{"compound": "SrPtAuAl2", "space_group": "P4/nmm", "method": "DFT (r2SCAN)", "mean Bader charge (Sr) [e]": 1.41, "mean Bader charge (Pt) [e]": -3.08, "mean Bader charge (Au) [e]": -1.69, "mean Bader charge (Al) [e]": 1.68}
{"compound": "RbEu(SO4)2", "space_group": "C2/c", "method": "DFT (r2SCAN)", "mean Bader charge (Rb) [e]": 0.92, "mean Bader charge (Eu) [e]": 2.23, "mean Bader charge (S) [e]": 4.08, "mean Bader charge (O) [e]": -1.41}
{"compound": "Cs2NaIrH6", "space_group": "P-3m1", "method": "DFT (r2SCAN)", "mean Bader charge (Cs) [e]": 0.81, "mean Bader charge (Na) [e]": 0.83, "mean Bader charge (Ir) [e]": 0.08, "mean Bader charge (H) [e]": -0.42}
{"compound": "CaNiO(AsO4)", "space_group": "P2_12_12_1", "method": "r²SCAN+U", "mean Bader charge (Ca) [e]": 1.65, "mean Bader charge (Ni) [e]": 1.51, "mean Bader charge (As) [e]": 2.80, "mean Bader charge (O) [e]": -1.19}
{"compound": "praseodymium oxybromide", "space_group": "P4/nmm", "method": "DFT (r2SCAN)", "mean Bader charge (Pr) [e]": 2.16, "mean Bader charge (O) [e]": -1.39, "mean Bader charge (Br) [e]": -0.77}
{"compound": "Ba2Co4Si5", "space_group": "Cmcm", "method": "DFT (r2SCAN)", "mean Bader charge (Ba) [e]": 1.14, "mean Bader charge (Co) [e]": -0.56, "mean Bader charge (Si) [e]": -0.01}
{"compound": "Cs2PdCl2F4", "space_group": "I4/mmm", "method": "DFT (r2SCAN)", "mean Bader charge (Cs) [e]": 0.92, "mean Bader charge (Pd) [e]": 1.58, "mean Bader charge (Cl) [e]": -0.44, "mean Bader charge (F) [e]": -0.63}
{"compound": "YScRuRh", "space_group": "F-43m", "method": "DFT (r2SCAN)", "mean Bader charge (Y) [e]": 1.54, "mean Bader charge (Sc) [e]": 1.53, "mean Bader charge (Ru) [e]": -1.50, "mean Bader charge (Rh) [e]": -1.57}